Q: What does DFT (PBE) give for trigonal GaIn$_3$N$_4$ (P3m1) (+1.6% axial strain along [0001] at fixed cross-section)?
A: The energy relative to the unstrained cell is 2.741 meV/atom and the uniaxial stress, positive in tension is 3.833 GPa.

Q: What does DFT (PBEsol) give for monoclinic Sc$_6$YN$_7$ (C2/m) ((010) biaxial strain, ε = -1%)?
A: The energy relative to the unstrained cell is 3.625 meV/atom and the mean in-plane stress, positive in tension is -4.818 GPa.

Q: What does SevenNet-l3i5 (machine-learned potential) give for tetragonal Pt$_2$Mn$_5$Re (P4/mmm) ((001) biaxial strain, ε = +3%) (remark: doubtful: it relaxed to a cell whose proportions differ from the given one's by over 8%)?
A: The energy relative to the unstrained cell is -0.121 meV/atom and the mean in-plane stress, positive in tension is -1.556 GPa.

Q: What does PET-MAD-S 1.6+D3(BJ) (machine-learned potential) give for orthorhombic Zn$_3$HgSe$_2$Te$_2$ (Pmm2) (+1.5% axial strain along [100] at fixed cross-section)?
A: The energy relative to the unstrained cell is 1.616 meV/atom and the uniaxial stress, positive in tension is 1.273 GPa.

Task: estimate the DFT (PBEsol) result for monoclinic AuSbV$_2$O$_7$ (C2) ((001) biaxial strain, ε = +1.5%).
Answer: energy relative to the unstrained cell 0.912 meV/atom and mean in-plane stress, positive in tension 0.922 GPa

Task: estimate the GFN1-xTB (tight binding) result for GeSi2N4 (P21/m) (-1% biaxial strain in the (001) plane).
Answer: energy relative to the unstrained cell 2.235 meV/atom and mean in-plane stress, positive in tension -3.076 GPa

Q: What does DFT (PBEsol) give for orthorhombic Ti$_2$ZrBa$_3$O$_9$ (Amm2) ((001) biaxial strain, ε = -1%)?
A: The energy relative to the unstrained cell is 2.965 meV/atom and the mean in-plane stress, positive in tension is -3.611 GPa.

Task: estimate the PET-OMat-S (machine-learned potential) result for rock-salt NbC (Fm-3m) (-0.8% biaxial strain in the (001) plane).
Answer: energy relative to the unstrained cell 3.010 meV/atom and mean in-plane stress, positive in tension -5.431 GPa

Task: estimate the CHGNet 0.3.0 (machine-learned potential) result for orthorhombic Co$_6$GeSi$_5$ (Pmm2) (uniaxially strained by -1.5% along [001]) (remark: doubtful: it relaxed to a cell whose proportions differ from the given one's by over 8%).
Answer: energy relative to the unstrained cell 0.373 meV/atom and uniaxial stress, positive in tension -0.778 GPa

Task: estimate the SevenNet-0 (machine-learned potential) result for monoclinic Nb$_2$Se$_3$ (P2$_1$/m) ((001)-plane biaxial strain: -1.5%, cell clamped out of plane).
Answer: energy relative to the unstrained cell 4.747 meV/atom and mean in-plane stress, positive in tension -2.582 GPa

Task: estimate the DFT (PBE) result for InGaO3 (R-3) (+1.2% biaxial strain in the (0001) plane).
Answer: energy relative to the unstrained cell 3.393 meV/atom and mean in-plane stress, positive in tension 4.091 GPa

Task: estimate the DFT (PBE) result for rhombohedral Sc$_2$GaLaO$_6$ (R3) ((10-10)-plane biaxial strain: -3.6%, cell clamped out of plane) (remark: doubtful).
Answer: energy relative to the unstrained cell 35.76 meV/atom

Task: estimate the DFT (PBE) result for rhombohedral BiLiCl$_6$ (R-3) (uniaxially strained by +2% along [0001]).
Answer: energy relative to the unstrained cell 0.620 meV/atom and uniaxial stress, positive in tension 0.362 GPa

Q: What does PET-OMAD-S (machine-learned potential) give for TiTaSiGe (Pmm2) (+0.8% biaxial strain in the (010) plane)?
A: The energy relative to the unstrained cell is 0.999 meV/atom and the mean in-plane stress, positive in tension is 1.289 GPa.

Q: What does MACE-MPA-0 (machine-learned potential) give for Cu2O (Pn-3m) (-1.2% biaxial strain in the (110) plane)?
A: The energy relative to the unstrained cell is 0.527 meV/atom and the mean in-plane stress, positive in tension is -0.519 GPa.

Q: What does AM05 give for monoclinic caesium dihydrogen phosphate (P2$_1$/m) (uniaxially strained by -4.5% along [001])?
A: The energy relative to the unstrained cell is 2.999 meV/atom and the uniaxial stress, positive in tension is -1.601 GPa.

Q: What does DFT (PBEsol) give for AlInGa2Zn2O8 (Pm) (-1% uniaxial strain along [100])?
A: The energy relative to the unstrained cell is 0.642 meV/atom and the uniaxial stress, positive in tension is -1.734 GPa.

Task: estimate the CHGNet 0.3.0 (machine-learned potential) result for orthorhombic Co$_3$Fe (Pmm2) ((001) biaxial strain, ε = -0.5%).
Answer: energy relative to the unstrained cell 0.315 meV/atom and mean in-plane stress, positive in tension -0.804 GPa

Q: What does SevenNet-l3i5 (machine-learned potential) give for tetragonal Sn$_2$PbBaO$_6$ (P4/mmm) (uniaxially strained by +1% along [100])?
A: The energy relative to the unstrained cell is 0.941 meV/atom and the uniaxial stress, positive in tension is 2.070 GPa.

Q: What does DFT (PBEsol) give for orthorhombic Ni$_2$GeSi (Pmn2$_1$) ((001) biaxial strain, ε = +2%) (remark: doubtful)?
A: The energy relative to the unstrained cell is 7.555 meV/atom.

Q: What does PET-OMat-S+D3(BJ) (machine-learned potential) give for zinc-blende gallium(III) antimonide ((110) biaxial strain, ε = +0.75%)?
A: The energy relative to the unstrained cell is 1.024 meV/atom and the mean in-plane stress, positive in tension is 0.764 GPa.

Task: estimate the rev-vdW-DF2 result for Sc2Ge2Te5 (P-3m1) (-0.5% uniaxial strain along [1-100]).
Answer: energy relative to the unstrained cell 0.165 meV/atom and uniaxial stress, positive in tension -0.330 GPa

Task: estimate the PET-MAD-S 1.6 (machine-learned potential) result for trigonal NbTa$_2$Ti$_3$C$_6$ (P3m1) ((0001) biaxial strain, ε = +2.4%).
Answer: energy relative to the unstrained cell 17.77 meV/atom and mean in-plane stress, positive in tension 11.04 GPa

Q: What does rev-vdW-DF2 give for monoclinic SnPb$_3$O$_4$ (Pm) ((001) biaxial strain, ε = -2%)?
A: The energy relative to the unstrained cell is 5.605 meV/atom and the mean in-plane stress, positive in tension is -2.209 GPa.